Calculations on Re_3 cluster on uncovered β-Si3N4(0001) (putative global minimum, unreacted with the surface) with DFT (PBEsol) (remark: the same calculation in r2SCAN+rVV10 missed its lab check; the surface is metastable, as it has a lower form) yield an energy released per atom when isolated adatoms aggregate into the cluster (positive if exothermic) of 0.96 eV, an energy per atom above the bulk-metal reference of 1.49 eV and an E_b = (E_slab + n E_atom − E_cluster/slab)/n of 7.30 eV.